Calculations on the Ba-Mg-In compound BaMg₃In₃ [Pmmn] with r2SCAN meta-GGA yield a colour parameter L* of 85, an a* coordinate in CIELAB color space of -1, a CIELAB yellow-blue coordinate b* of -4 and a C* of 4.
Calculations on Cu₂Hg₂SF₆ [Fd-3m] with r2SCAN meta-GGA yield a colour parameter L* of 33, an a* coordinate in CIELAB color space of 5, a CIELAB yellow-blue coordinate b* of -6 and a C* of 8.